{"formula": "an α-In2Se3-type monolayer of AlGaSeTe2 (Te-Al-Se-Ga-Te from the bottom)", "case": "the polar form is the one with its fourfold metal below, in a form that is polar, but stacked as AbBaC, on its own relaxed lattice", "xc": "PBEsol", "remark": "not checked against measurements; the gap closes away from the polar form, so it's sensitive to the k-mesh; the polar form is unstable", "energy relative to the polar form [meV per 5-atom cell]": 12.66}